Simulation summary

Task: estimate the hybrid DFT (HSE06) result for LiSrAs (Pnma).
Answer: computed least direct gap 1.72 eV

Experimentally, OsSi2 (Cmce) has a band gap of 1.4 eV (β-FeSi2 type, orthorhombic, 300 K, indirect).
Q: What does hybrid DFT (HSE06) give for OsSi2 (Cmce)?
A: The computed least direct gap is 1.56 eV and the computed band gap with spin-orbit coupling is 1.40 eV.

Q: What does hybrid DFT (HSE06) give for As2S5 (Fdd2)?
A: The computed least direct gap is 3.10 eV.

Task: estimate the hybrid DFT (HSE06) result for Cd2ZnTe3 (Cc).
Answer: computed least direct gap 1.76 eV

Task: estimate the hybrid DFT (HSE06) result for K3Ir2H9 (P63/mmc).
Answer: computed least direct gap 3.51 eV

Task: estimate the hybrid DFT (HSE06) result for GaAl(PO4)2 (C2).
Answer: computed least direct gap 6.98 eV

Q: What does hybrid DFT (HSE06) give for MgAl2Se4 (I-4)?
A: The computed least direct gap is 3.78 eV.

Q: What does hybrid DFT (HSE06) give for CaW2O7 (Cmc21)?
A: The computed least direct gap is 3.54 eV.

Task: estimate the DFT (r2SCAN) result for BeCdSi2As4 (I-4).
Answer: computed least direct gap 1.54 eV

Q: What does r2SCAN+U+rVV10 give for Y2Ga2SnGe2O12 (P-1) (no spin)?
A: The computed least direct gap is 3.16 eV.

Q: What does HSEsol give for Cs3AuPb4 (Pmmn)?
A: The computed least direct gap is 1.10 eV, the computed band gap with spin-orbit coupling is 0.85 eV, the density is 6.76 g/cm³ and the energy above competing phases is -31 meV/atom.

Q: What does hybrid DFT (HSE06) give for Sr2BeO3 (C2/c)?
A: The computed least direct gap is 5.26 eV and the computed band gap with spin-orbit coupling is 5.20 eV.